a Ga vacancy near the interface of SiO2 on GaN(1-100), 6.3 Å into the GaN from interface 1, at a site bonded to 4 N
functional: DFT-HSE06
remark: one site in one model; this method missed its lab check
vertical CTL from q = -1 to q = -2 with respect to the GaN VBM: 2.45 eV
lattice relaxation energy following the vertical -1 → -2 transition: 0.60 eV
vertical CTL from q = -2 to q = -1 with respect to the GaN VBM: 1.36 eV
lattice relaxation energy following the vertical -2 → -1 transition: 0.49 eV
ΔQ = (Σ mi ΔR_i²)^½ between charge states -1 and -2: 1.8 amu^½ Å

a Si dangling bond (backed by three N) near the interface of Si3N4 on GaN(1-100), 4.5 Å into the amorphous Si3N4 from interface 1
functional: DFT-HSE06
remark: one site in one model; one charge is only metastable; this method missed its lab check; includes rebonding
vertical CTL from q = 0 to q = +1 with respect to the GaN VBM: 0.81 eV
lattice relaxation energy following the vertical 0 → +1 transition: 2.43 eV
ΔQ = (Σ mi ΔR_i²)^½ between charge states +1 and 0: 6.8 amu^½ Å